DFT results

Formula	Case	Functional	Remark	Mean initial-state O 1s binding-energy shift (relative to the same atoms without the defect) [eV]
low-density amorphous InGaZnO₄ (5.53 g/cm³)	11 O atoms (those within 4 Å of the defect) at interstitial H (charge -1; as H on metal; nearest metals Zn at 1.7 Å, In at 1.9 Å, Ga at 3.1 Å, Ga at 3.4 Å and Zn at 3.4 Å)	r2SCAN	not checked against measurements; a learned potential made the glass; usually not the lowest form at this charge; without the cell's charged background, about 0.2 eV higher per unit of positive charge	-0.17